Ru(CO)4 adsorbed on Ru(0001) precovered with 5.9 O per nm², 1.02 nm² cell
functional: r2SCAN+rVV10//rev-vdW-DF2
remark: the same calculation in rev-vdW-DF2 missed its lab check on clean surfaces; a ligand is bound by another atom than usual; an adsorbed state may be short-lived; it may split as it lands
change in adsorption energy from the clean surface (positive if weaker): 1.30 eV

sinoite (N2OSi2), F substituting for O, total spin moment of 0 μB in the +1 charge state and 1 μB in the 0 charge state
functional: r²SCAN
remark: one charge is never the lowest (negative U); this method missed its lab check
transition level above valence band (+1/0): 3.78 eV
transition level below conduction band (+1/0): 1.84 eV

bixbyite In2O3 in #206, defect pair of Si substituting for In and Zn substituting for In, charge +1, spin 1/2, on the In site with 6 O at a mean 2.19 Å and the In site with 6 O at a mean 2.19 Å, about C1 symmetry, nucleus: Si with 4 O at 1.65 to 1.68 Å, part of the defect, 2.63 Å from the atom with the most spin
functional: r2SCAN on HSE06 geometries
remark: a lower, rearranged state exists; the isotropic part lacks core polarization
isotropic ²⁹Si hyperfine coupling a: 16.7 MHz
axial ²⁹Si hyperfine coupling b (A∥ = a + 2b): -0.50 MHz

amorphous WO3 with one added Ga atom, E_F halfway between the valence and conduction band edges
functional: DD-PBE0 on r2SCAN geometries
remark: not checked against measurements; a learned potential made the glass
most stable charge state: 3 e

tetragonal Al3Ru2 in #139, Ru randomly substituted for Al, defect site fraction 12.0/100 overall, 20% on Al sites, FM initial guess, static ions, mean over x, y and z
functional: PBEsol + Kubo-Greenwood
remark: a cell changed shape, which a film might not allow
residual resistivity of one spin channel alone (spin parallel to the starting moments): 510 μΩ cm
residual resistivity of one spin channel alone (spin antiparallel to the starting moments): 500 μΩ cm

wurtzite AlN in P63mc, Mg on Al's site next to Ti on Al's site, in its lowest form at each charge
functional: HSE06
remark: not checked against measurements
lowest principal value of the elastic dipole (positive if it expands the crystal) (charge 0): 6.2 eV
middle principal value of the elastic dipole (positive if it expands the crystal) (charge 0): 11.4 eV
highest principal value of the elastic dipole (positive if it expands the crystal) (charge 0): 11.4 eV

hexagonal La2O3 in #164, Ni substituting for La, charge +1, spin 2, about Cs symmetry, nucleus: La with 7 O at 2.35 to 2.79 Å, 3.93 Å from the atom with the most spin, mean of 2 alike
functional: DD-PBE0 on HSE06 geometries
remark: a lower, rearranged state exists
net spin on the atom (in its Voronoi cell): 0.005 electrons

HBr/α-cristobalite SiO2(101) with 4.9 NH2 nm⁻², coverage 0.61 per nm², reacted: split into Br (unbound) and H (on N), 1 Br-H bond opened
functional: HSE06-D3//r2SCAN+rVV10
remark: not checked against measurements; the surface is metastable, as it has a lower form; other products may be lower
reactive adsorption energy from the gas (negative if exothermic): -1.01 eV

amorphous indium gallium zinc oxide with an atomic ratio of In:Ga:Zn = 5:1:6, O atom (bonded to 3 In and 1 Zn; 3.56 Å from the defect) at an O vacancy (charge +2; the missing O was bonded to 4 Zn; nearest metals Zn at 2.5 Å, Zn at 2.6 Å, Zn at 2.6 Å, Zn at 2.9 Å and Zn at 3.0 Å)
functional: LAK on r2SCAN geometries
remark: such values missed their lab check; a learned potential made the glass
quadrupole coupling C_Q of ¹⁷O: -1.52 MHz

amorphous In-Ga-Zn oxide (In:Ga:Zn = 2:1:3), O atom (neighbours Zn at 1.88 Å (which has 4 O), Zn at 1.91 Å (4 O), Zn at 1.93 Å (4 O); 2.98 Å from the defect) at an O vacancy (charge 0; the missing O was bonded to 2 In, 1 Ga and 1 Zn; nearest metals In at 2.3 Å, In at 2.4 Å, Zn at 2.5 Å, Ga at 3.0 Å and Zn at 3.2 Å), 1 eV broadening, energy scale calibrated to ZnO's measured peak
functional: LAK with a full core hole on r2SCAN geometries
remark: not checked against measurements; a learned potential made the glass
peak cross-section of the O K-edge absorption (1st of 2 peaks): 1.23 Mb
peak cross-section of the O K-edge absorption (2nd of 2 peaks): 0.47 Mb

amorphous oxide of In and Ga in the atomic ratio 1:5, Ga atom (bonded to 4 O at 1.79 to 1.92 Å), pristine, quenched model 3
functional: HSE06 on r2SCAN geometries
remark: such values missed their lab check; a learned potential made the glass
quadrupole coupling C_Q of ⁷¹Ga: 15.1 MHz

amorphous oxide of Ga and Zn in the atomic ratio 2:1, O atom (bonded to 2 Ga and 1 Zn at 1.83 to 2.13 Å), pristine, quenched model 3
functional: r²SCAN
remark: such values missed their lab check; a learned potential made the glass; the sign means little, as η is near 1
quadrupole coupling C_Q of ¹⁷O: -4.77 MHz
field-gradient asymmetry η: 0.90

amorphous oxide of Ga and Zn in the atomic ratio 1:2, O atom (bonded to 4 Zn; 3.68 Å from the defect) at an O vacancy (charge +2; the missing O was bonded to 1 Ga and 3 Zn; nearest metals Ga at 1.8 Å, Zn at 2.2 Å, Zn at 2.3 Å, Zn at 2.3 Å and Zn at 3.1 Å)
functional: r²SCAN
remark: not checked against measurements; a learned potential made the glass; without the cell's charged background, about 0.2 eV higher per unit of positive charge; with the core hole its sign may differ
initial-state O 1s binding-energy shift (relative to its element's mean in the defect-free film): -0.28 eV
initial-state O 1s binding-energy shift (relative to the same atom without the defect): 0.06 eV

amorphous indium gallium zinc oxide with an atomic ratio of In:Ga:Zn = 2:3:1, Ga atom (neighbours O at 1.86, 1.89, 2.01 and 2.17 Å; H at 1.62 Å; nearest metal In at 3.28 Å; 1.62 Å from the defect) at an O vacancy holding one H (charge -1; as H on metal; the missing O was bonded to 2 In and 2 Ga; nearest metals Ga at 1.8 Å, In at 2.4 Å, Ga at 2.5 Å, In at 3.1 Å and In at 3.3 Å)
functional: r²SCAN
remark: not checked against measurements; a learned potential made the glass; it may ionize in a larger cell; metals trap two of the electrons, and in HSE06 such forms are almost never as stable as charge +1; without the cell's charged background, about 0.2 eV higher per unit of positive charge; with the core hole its sign may differ
initial-state Ga 1s binding-energy shift (relative to its element's mean in the defect-free film): 0.33 eV
initial-state Ga 1s binding-energy shift (relative to the same atom without the defect): 0.07 eV

slab of GaP(001)-2×2 with an adlayer of H atoms, reaction Si2H6(g) + H* → SiH3* + SiH4(g) (exchange with a surface group; the molecule's Si atom bonds to the surface group's H atom, and the rest of the molecule stays on the surface) at a surface P atom, every dimer carrying one H, 1.18 nm² lateral cell
functional: transition-state theory on HSE06-D3(BJ)//r2SCAN+rVV10
remark: not checked against measurements
log10 of the rate of crossing the barrier in s⁻¹ (from the gas at 1 Torr, per free site, 400 °C): -6.0
log10 of the rate of crossing the barrier in s⁻¹ (from the gas at 1 Torr, per free site, 550 °C): -4.3
log10 of the rate of crossing the barrier in s⁻¹ (from the gas at 1 Torr, per free site, 700 °C): -3.1
log10 of the rate constant of crossing the barrier in s⁻¹ (from the adsorbed state, 400 °C): -0.4
log10 of the rate constant of crossing the barrier in s⁻¹ (from the adsorbed state, 550 °C): 2.1
log10 of the rate constant of crossing the barrier in s⁻¹ (from the adsorbed state, 700 °C): 3.8

polar Pca2₁ HfO2 containing La on 12.5% of cation sites together with compensating O-site vacancies on 3.12% of O sites, ε_biax = +2%, (001) film, one Hf28La4O62 SQS, monodomain, axes: 1 long, 3 along P (P = 0 in fluorite)
functional: r2SCAN+rVV10
remark: not checked against measurements; the polar phase is strongly distorted
piezoelectric constant d33,f of a clamped film (along its normal): -3.95 pm/V

oxygen in-diffusion at the Mo/Si-terminated tetragonal MoSi2(110) surface, adsorbed oxygen at 5.6 atoms per nm² (3 per cell), only the most loosely bound atom below the surface, moving from its most favorable site at most 2.15 Å deep to the most favorable one between 2.15 and 4.3 Å deep
functional: RPBE + harmonic transition-state theory on rescaled rev-vdW-DF2 geometries and vibrations
remark: not checked against measurements; metastable, as a structure with another adatom moved lies lower
log10 of the rate constant in s⁻¹ (200 °C): -16.0
log10 of the rate constant in s⁻¹ (300 °C): -10.9
log10 of the rate constant in s⁻¹ (400 °C): -7.4

reaction Ir(CH2CHCHCH2)(Cp)* → Ir(CH2CHCCH2)(Cp)* + H* on Ir(211)
functional: harmonic transition-state theory on optB88-vdW//rev-vdW-DF2
remark: the same calculation in rev-vdW-DF2 missed its lab check on barriers; the barrier may be too low, as DFT didn't follow the whole path; DFT didn't follow the whole path
log10 of the forward rate constant in s⁻¹ (200 °C): 12.1
log10 of the forward rate constant in s⁻¹ (300 °C): 12.4
log10 of the forward rate constant in s⁻¹ (400 °C): 12.6
log10 of the backward rate constant in s⁻¹ (300 °C, per site at unit coverages): 1.0

SiO2-on-GaN heterostructure with (1-100) substrate orientation, Si atom (bonded to 1 H at 1.44 Å and 3 O at 1.59 to 1.60 Å; bonded to the added H; 1.9 Å into the amorphous SiO2 from the interface) at an N vacancy with added 2 H (charge 0; spin moment 1 μB; 0.3 Å into the amorphous SiO2 from the interface) in a stack
functional: r2SCAN ΔSCF on HSE06 geometries
remark: atoms' shifts narrowly missed their lab check; one small model of the interface; the mean of any spin-split line; atoms move off their sites; a lower structure may be missing; the frozen core made Si's shifts 12% too large in test molecules
core-level Si 2p binding-energy shift (relative to the same atom without the defect): -0.26 eV

HfB2 in P6/mmm, Zn migration by the vacancy mechanism, on Hf's site, paired with a vacancy of Hf, rich limits set by the pure elements or spontaneous vacancies, ignoring other compounds
functional: PBEsol on r2SCAN geometries
remark: the same calculation in r2SCAN missed its lab check; may not be converged with the cell's size; an upper bound; diffusion in real samples may be far faster
activation energy of diffusion with equilibrium vacancies (Hf-rich): 10.33 eV
activation energy of diffusion with equilibrium vacancies (B-rich): 7.09 eV

monoclinic BiSbTe3 in #10, N substituting for Te, ordered-alloy host, defect on the 2n Wyckoff position with 1 Sb and 2 Bi neighbours (mean distance 3.04 Å)
functional: r2SCAN+rVV10
Bader charge of the N atom (defect charge -1): -1.39 e

α-quartz GeO2 in P3121, Al on Ge's site next to a vacancy of O, charge +1
functional: r²SCAN
Bader charge of O (one atom 2.2 Å from the defect's centre): -1.18 e
Bader charge of O (one atom 2.6 Å from the defect's centre): -1.40 e
Bader charge of Ge (one atom 2.7 Å from the defect's centre): 2.45 e
Bader charge of O (one atom 2.8 Å from the defect's centre): -1.41 e
Bader charge of O (one atom 3.1 Å from the defect's centre): -1.21 e
Bader charge of O (one atom 3.2 Å from the defect's centre, the lower in value of 2 sorts there): -1.43 e

gaseous Sn(hmds)(OH), name: (bis(trimethylsilyl)amido)(hydroxo)tin
functional: binary-encounter-Bethe (BEB) theory on G0W0 levels//ωB97X-D3(BJ)
remark: not checked against measurements
total electron-impact ionization cross section at 10 eV: 0.358 Å²
total electron-impact ionization cross section at 12 eV: 1.72 Å²
total electron-impact ionization cross section at 15 eV: 5.70 Å²
total electron-impact ionization cross section at 20 eV: 14.2 Å²
total electron-impact ionization cross section at 30 eV: 25.5 Å²
total electron-impact ionization cross section at 50 eV: 33.8 Å²

rhombohedral YOF in R-3m, interstitial Ni
functional: r2SCAN with HSE06 band edges
remark: a lower state may be missing; such peaks were too low in GaN
emission peak if radiative (electron capture at charge +2): 2.30 eV